monoclinic ordered Ge$_{1.25}$Si$_{1.75}$C in No. 6, external pressure of 10 GPa by PET-OMAD-S (machine-learned potential) → mean atomic volume 14.3 A^3/atom